Computed values

[DFT-PBEsol] cluster of 5 Al atoms on the bare monoclinic HfO₂(1̄11) surface, best structure from the search, no reaction with the substrate (remark: the same calculation in r2SCAN+rVV10 missed its lab check): energy per atom relative to the bulk metal = 0.84 eV, binding energy per atom against free atoms (positive if bound) = 2.97 eV, energy to split into adsorbed clusters of 3 and 2 atoms = 1.54 eV
[rev-vdW-DF2] Mo5/MoS₂ monolayer, freestanding, with 1 in 16 top S atoms vacant, best structure from the search, no reaction with the substrate (remark: the same calculation in r2SCAN+rVV10 missed its lab check): energy per atom relative to the bulk metal = 2.07 eV, binding energy per atom against free atoms (positive if bound) = 4.69 eV
[rev-vdW-DF2] Pd 3-mer on Si(111) with a complete CH₃ termination of one CH₃ on every top Si atom, best structure from the search, no reaction with the substrate (remark: the same calculation in r2SCAN+rVV10 missed its lab check; rests on an intact structure that is metastable against reacting with the surface): energy per atom relative to the bulk metal = 2.32 eV, binding energy per atom against free atoms (positive if bound) = 1.70 eV
[DFT-PBEsol] Ru_3/α-cristobalite SiO₂(101), F coverage 4.9 per nm², best structure from the search, no reaction with the substrate (remark: the same calculation in r2SCAN+rVV10 missed its lab check; rests on an intact structure that is metastable against reacting with the surface): energy per atom relative to the bulk metal = 4.39 eV, binding energy per atom against free atoms (positive if bound) = 3.38 eV
[r2SCAN+rVV10] 3-atom cobalt nucleus on clean θ-TaN(0001) (Ta-terminated), best structure from the search, no reaction with the substrate (remark: this method missed its lab check; the program warned about an electronic state; the slab's magnetism may be an artefact; its magnetic state differs between methods; the reference is hcp Co, though this method puts fcc lower): energy per atom relative to the bulk metal = 0.13 eV
[r2SCAN+rVV10] Pd_5 cluster on the clean Ti-terminated TiN(111) surface, best structure from the search, no reaction with the substrate (remark: this method missed its lab check; a larger cell may hold a lower, longer shape; the slab's magnetism may be an artefact; this method wrongly makes the bulk metal magnetic): energy per atom relative to the bulk metal = -0.76 eV
[r2SCAN+rVV10] 4-atom Ir cluster on the β-Si₃N₄(101̄0) surface terminated by 4.5 NH₂ and 4.5 NH per nm², best structure from the search, no reaction with the substrate (remark: this method missed its lab check; a lower flat form between the capping groups may have been missed; rests on an intact structure that is metastable against reacting with the surface): energy per atom relative to the bulk metal = 3.13 eV, binding energy per atom against free atoms (positive if bound) = 4.45 eV, energy to split into adsorbed clusters of 2 and 2 atoms = 3.93 eV
[r2SCAN+rVV10] Co_5 on one layer of hexagonal BN (h-BN), best structure from the search, no reaction with the substrate (remark: this method missed its lab check; the reference is hcp Co, though this method puts fcc lower): energy per atom relative to the bulk metal = 2.53 eV
[DFT-PBEsol] Ag 6-mer on clean Ge(100) reconstructed p(2×2) with buckled dimers, best structure from the search, no reaction with the substrate (remark: the same calculation in r2SCAN+rVV10 missed its lab check): energy per atom relative to the bulk metal = 0.41 eV, binding energy per atom against free atoms (positive if bound) = 2.68 eV, energy to split into adsorbed clusters of 4 and 2 atoms = 0.59 eV, energy to split into adsorbed clusters of 3 and 3 atoms = 1.01 eV
[DFT-PBEsol] Ru_4 on α-Al₂O₃(0001) with 15.3 μ-OH per nm² (hydroxylated surface), best structure from the search, no reaction with the substrate (remark: the same calculation in r2SCAN+rVV10 missed its lab check): energy per atom relative to the bulk metal = 3.68 eV, binding energy per atom against free atoms (positive if bound) = 4.09 eV, energy to split into adsorbed clusters of 2 and 2 atoms = 4.37 eV
[r2SCAN+rVV10] 5-atom Co cluster on the Ru(0001) surface, best structure from the search, no reaction with the substrate (remark: this method missed its lab check; the reference is hcp Co, though this method puts fcc lower): energy per atom relative to the bulk metal = 0.48 eV
[r2SCAN+rVV10] Ru_6 cluster on the clean IrO₂(110) surface, best structure from the search, no reaction with the substrate (remark: this method missed its lab check; the thin slab distorts): energy per atom relative to the bulk metal = 1.26 eV, binding energy per atom against free atoms (positive if bound) = 5.41 eV, energy to split into adsorbed clusters of 4 and 2 atoms = 0.67 eV, energy to split into adsorbed clusters of 3 and 3 atoms = 1.96 eV